Calculated properties

According to rMS-RPBEl, a neutral Cu_Pd center (site 2 of 4) in Zr-Pd-Cu compound Zr2Pd9Cu (P4/mmm, no. 123) (24-site supercell, all Δμ = 0 relative to the elemental phases) (remark: doubtful: it includes the strain energy of another functional's geometry) has a formation enthalpy of 0.6 eV.
At the hybrid DFT (HSE06) level, a neutral Sr vacancy in Sr4YSe5 (I4/m) (30-atom cell, from the pure elements) (remark: doubtful: it includes the strain energy of another functional's geometry) shows a formation enthalpy of 1.5 eV.
According to HSE12, Mg3Te2Se (Immm, no. 71) has a transverse elastic wave velocity in the polycrystal of 2.800 km/s and a Debye temperature from elastic wave velocities of 319.5 K.
At the hybrid DFT (HSE06) level, a Li_Zn center in lanthanum zinc platinum oxide (La2ZnPtO6) (C2/m, no. 12) (substituted fraction x = 1/4) (remark: doubtful: it includes the strain energy of another functional's geometry) shows a substitution energy of 0.6 eV.